## orthorhombic niobium digermanide (space group No. 70), spin-orbit: if heavy
DFT (r2SCAN) results
α²F-weighted log-average phonon energy from r2SCAN, including any correction for SOC: 17.2 meV
r2SCAN London penetration depth λL in the clean limit, including any SOC correction: 65 nm
coherence length ξ of the defect-free superconductor: 442 nm
superconducting gap variation across the Fermi surface (r2SCAN, SOC-corrected where applicable): 55 %
λ⟨ω²⟩ (r2SCAN, with any SOC correction): 180 meV²

## CuBeSi3 (space group R3m)
Meep, on r2SCAN results
extinction ratio of the wire grid at 365 nm: 45.2 dB
365 nm transmittance as a wire-grid polarizer: 58 %

## trigonal Pt2GeS6 (space group No. 162)
r2SCAN+rVV10 results
atomic volume: 19.5 Å3/atom

## rhombohedral lead hafnate (space group No. 148)
DFT (r2SCAN) results
D_calc: 8.27 g/cc
cohesive energy per atom: 6.26 eV/atom

## tetragonal Ga2CdGeN4 (space group No. 121)
r2SCAN+rVV10 results
atomic volume: 12.1 Å3/atom

## orthorhombic magnesium nickel manganese fluoride (MgNiMnF6) (space group No. 31)
r2SCAN+U results
atomic volume: 11.7 Å3/atom

## rhombohedral PtCu6 intermetallic (space group No. 166)
DFT (r2SCAN) results
total magnetic moment per atom: 0.00 Bohr magnetons per atom

## SrIn2AsP (space group Pnma)
G0W0 from r2SCAN, with spin-orbit coupling where it matters, averaged at 300 K, over all directions results
average hole effective mass (G0W0): 0.16 m_0

## MgAlAsSe (space group Pmm2)
hybrid DFT (HSE06) results
atomic volume: 24.5 Å3/atom

## orthorhombic HfVMo intermetallic (space group No. 74), (211) slab
DFT (r2SCAN) results
work function: 3.88 eV

## tetragonal copper beryllium tin sulfide (Cu2BeSnS4) (space group No. 121)
DFT (r2SCAN) results
D_calc: 4.34 g/cc
energy relative to competing phases: 26 meV per atom
cohesive energy per atom: 3.93 eV/atom

## cubic cesium calcium tin fluoride (Cs2CaSnF6) (space group No. 225)
HSE06+D3 results
total magnetic moment per atom: 0.00 Bohr magnetons per atom